First-principles data

DD-PBE0 on HSE06 geometries run on cubic AsGa, defect pair of antisite Ga on the As sublattice and a substitutional N impurity at the As site, charge -1, spin 1/2, about C1 symmetry, nucleus: As with 4 Ga at 2.46 to 2.51 Å, 3.88 Å from the atom with the most spin finished: ⁷⁵As nuclear quadrupole coupling constant = 27.9 MHz, spin-up minus spin-down electron count in the atom's Voronoi cell = 0.058 electrons